Within r2SCAN, the point defect Ga_Si in CeMo2CSi2 (space group No. 123) (sublattice concentration 1/8) is found to have a substitutional energy of 0.32 eV.